DFT results

Y<sub>3</sub>Al<sub>4</sub> intermetallic (space group Immm, orthorhombic); DFT (r2SCAN); Y 4d orbital occupancy per atom 2.2; occupied Y 4d band center relative to the Fermi level -1.63 eV; Al 3p orbital occupancy per atom 2.3; occupied Al 3p band center relative to the Fermi level -2.39 eV